DFT results

Compound, Space group, System, Method, Remark, Result
CaFeNiAs2, -, "(100)-cut slab, thickness ~8 Å, P replacing the outermost As atoms", r2SCAN, -, density of states within about 0.2 eV of the Fermi energy 0.410 states/eV per atom; DOS spin polarization near EF 20.74 %; maximum atom-resolved spin moment 2.559 Bohr magnetons
Fe2Ni7, P-31m, -, optB88-vdW, -, density of states within about 0.2 eV of the Fermi energy 0.981 states/eV per atom; DOS spin polarization near EF -68.19 %; maximum atom-resolved spin moment 2.595 Bohr magnetons
LiSnS2(11-20) slab, R-3m, 9.4 Å thick layer, optPBE-vdW, -, density of states within about 0.2 eV of the Fermi energy 0.179 states/eV per atom
AuSnSb(001) slab, P213, 10.0 Å thick layer, TM, -, density of states within about 0.2 eV of the Fermi energy 0.349 states/eV per atom
La2InGa(110) slab, P4/mmm, 8.0 Å thick layer, r2SCAN, -, density of states within about 0.2 eV of the Fermi energy 1.021 states/eV per atom
Mn2Fe(001) slab, C2/m, 11.2 Å thick layer, r2SCAN, -, density of states within about 0.2 eV of the Fermi energy 1.271 states/eV per atom
TaCrGe, -, "(10-10)-cut slab, slab thickness of about 12 Å, indexed in the ordered cell, Ta atoms nearest the surface replaced with Zr", PBEsol, -, density of states within about 0.2 eV of the Fermi energy 0.759 states/eV per atom; DOS spin polarization near EF -7.85 %; maximum atom-resolved spin moment 1.762 Bohr magnetons
HfTiAuCu, P4mm, -, LDA, -, density of states within about 0.2 eV of the Fermi energy 0.559 states/eV per atom; average electron speed at the Fermi level 4.123 10⁵ m/s
Sn3Se4, R-3m, "sheet, 2 layers", HSE12s, doubtful, density of states within about 0.2 eV of the Fermi energy 0.365 states/eV per atom
RhCo2Al4, R-3m, -, HSE06, -, density of states within about 0.2 eV of the Fermi energy 0.489 states/eV per atom
Co8Al(101) slab, I4/mmm, 9.4 Å thick layer, BLYP, -, density of states within about 0.2 eV of the Fermi energy 1.094 states/eV per atom; DOS spin polarization near EF -62.53 %; maximum atom-resolved spin moment 1.764 Bohr magnetons
ZrCl, P-3m1, "sheet, 1 layer", r²SCAN+SOC, -, density of states within about 0.2 eV of the Fermi energy 0.541 states/eV per atom
RuIrO4(110) slab, I41md, 4.5 Å thick layer, optB86b-vdW, -, density of states within about 0.2 eV of the Fermi energy 0.883 states/eV per atom
LaRuIrGa2(100) slab, I-4m2, 4.4 Å thick layer, vdW-DF-cx, -, density of states within about 0.2 eV of the Fermi energy 0.732 states/eV per atom
Au6Ag5Sn(010) slab, C2/m, 8.7 Å thick layer, EV93, -, density of states within about 0.2 eV of the Fermi energy 0.317 states/eV per atom
NbRu3, I4/mmm, -, LDA, -, density of states within about 0.2 eV of the Fermi energy 1.070 states/eV per atom; average electron speed at the Fermi level 4.609 10⁵ m/s